Compound; Symmetry; Case; Functional; Remark; Formation enthalpy [eV]
Zr-Pb compound Zr5Pb3; P6_3/mcm, #193; neutral Pb_Zr (5-fold site), 32-atom cell, Pb-rich; vdW-DF-C09; doubtful: it includes the strain energy of another functional's geometry; 1.19
niobium aluminum carbide Nb3AlC; Cmcm, #63; neutral V_C, 30-atom cell, from the pure elements; PET-OMAD-S (machine-learned potential); -; 2.75
tantalum vanadium carbide Ta4V2C3; P3m1, #156; neutral Vac_V (site 1 of 2), 36-atom cell, from the pure elements; DFT (r2SCAN); -; 4.81
Ca-Mg-La-Ag compound CaMg2LaAg4; R-3m, #166; neutral V_Ca, 32-atom cell, from the pure elements; DFT (LDA); doubtful: it includes the strain energy of another functional's geometry; 1.87
Ca2CrO7P; Cm, #8; neutral V_O (site 2 of 5), 33-atom cell, from the pure elements; DFT (r2SCAN); -; 4.56
zirconium zinc antimonide Zr5ZnSb3; P6_3/mcm, #193; neutral V_Zr (8-fold site), 36-atom cell, from the pure elements; rMS-RPBEl; doubtful: it includes the strain energy of another functional's geometry; 1.95
GaIn7P7Sb; Cm, #8; neutral V_In (site 5 of 7), 32-atom cell, from the pure elements; AM05; doubtful: it includes the strain energy of another functional's geometry; 3.75
strontium calcium tin oxide SrCa3Sn4O12; Pm, #6; neutral V_O (site 3 of 8), 40-atom cell, from the pure elements; MACE-MPA-0 (machine-learned potential); -; 4.40
Sr-Pd-Bi compound SrPd2Bi2; P-1, #2; neutral V_Sr, 30-atom cell, from the pure elements; hybrid DFT (HSE06); doubtful: it includes the strain energy of another functional's geometry; 3.37
yttrium osmium silicide YOs2Si2; I4/mmm, #139; neutral Os_i, 25-atom cell, from the pure elements; DFT (r2SCAN); -; 4.07
strontium palladium tin arsenide Sr2Pd4Sn3As; P-4m2, #115; neutral Sn_Pd (site 2 of 3), 30-atom cell, from the pure elements; r2SCAN+SOC; doubtful: it includes the strain energy of another functional's geometry; 0.87
tantalum niobium antimonide TaNb12Sb3; Pmmm, #47; neutral Sb_Nb (site 2 of 5), 32-atom cell, from the pure elements; DFT-PBEsol; -; 1.81
yttrium scandium selenide Y4ScSe7; Cm, #8; neutral V_Y (site 1 of 4), 36-atom cell, from the pure elements; hybrid DFT (HSE06); doubtful: it includes the strain energy of another functional's geometry; 3.21
As3Ga6PSb2; C222, #21; neutral O_i, 24-atom cell, from the pure elements; DFT-PBEsol; doubtful: it relaxed to a cell whose proportions differ from the given one's by over 8%; -1.66
Ru-Co-Ni-Al compound Ru3CoNi2Al6; Amm2, #38; neutral Co_Al (next to 6 Al, 4 Ni and 4 Ru), 24-atom cell, from the pure elements; hybrid DFT (HSE06); doubtful: it includes the strain energy of another functional's geometry; 1.49
Ta-Pd compound Ta2Pd; Fmmm, #69; neutral Ta_Pd, 27-atom cell, Ta-rich; rev-vdW-DF2; doubtful: it includes the strain energy of another functional's geometry; 1.00
ordered GaP0.375As0.625; P2, #3; neutral P_As (site 2 of 3), 32-atom cell, from the pure elements; DFT-PBEsol; -; -0.17
Y-Rh-Pt compound Y5Rh2Pt; Fmmm, #69; neutral Y_i, 32-atom cell, from the pure elements; DFT (r2SCAN); -; 2.54
Cd5S8Se2Zn5; Cm, #8; neutral V_Zn (site 5 of 5), 40-atom cell, from the pure elements; SOGGA; doubtful: it includes the strain energy of another functional's geometry; 4.01
SnSi9; I-4; neutral Sn vacancy, 40-atom cell, Sn-rich; r2SCAN+rVV10; doubtful: it includes the strain energy of another functional's geometry; 3.97
V-Cr compound V3Cr5; P4/mmm, #123; neutral O_i, 32-atom cell, Cr-rich; hybrid DFT (HSE06); doubtful: it includes the strain energy of another functional's geometry; -1.55
cesium iron gallium fluoride CsFeGaF6; P312, #149; neutral O_i, 27-atom cell, from the pure elements; DFT (r2SCAN); -; -1.43
Ag14InSn; P4/mmm; neutral O interstitial, 32-atom cell, from the pure elements; r2SCAN+rVV10; -; -0.35
ordered Hg0.4Zn0.6Se; Cm, #8; neutral Se_Hg (site 2 of 2), 30-atom cell, from the pure elements; DFT-PBEsol; -; 1.45
calcium iridium gallium silicide Ca2Ir2GaSi; P4mm, #99; neutral H_i, 24-atom cell, from the pure elements; SevenNet-0 (machine-learned potential); -; -0.44
Ba2CuGa3Ge4; P-4m2; neutral Ge interstitial, 30-atom cell, from the pure elements; DFT (r2SCAN); -; 1.65
NbCoNiAl; F-43m; neutral Ni vacancy, 32-atom cell, from the pure elements; DFT-PBEsol; -; 0.78
Al8As3PSb4; Pm, #6; neutral V_Al (site 5 of 8), 32-atom cell, from the pure elements; MACE-MPA-0 (machine-learned potential); -; 1.94
Al5As7Ga3Sb; Cm, #8; neutral V_As (site 6 of 7), 32-atom cell, from the pure elements; hybrid DFT (HSE06); doubtful: it includes the strain energy of another functional's geometry; 4.24
PdTe (palladium monotelluride); R3m, #160; neutral Pd_i, 30-atom cell, Te-rich; DFT-PBEsol; -; 0.86
ordered AlP0.5As0.5; R3m, #160; neutral As_P (site 4 of 4), 48-atom cell, from the pure elements; hybrid DFT (HSE06); doubtful: it includes the strain energy of another functional's geometry; 0.15
Al2BaS2Se2; Cccm, #66; neutral Li_i, 42-atom cell, from the pure elements; DFT (r2SCAN); -; 0.85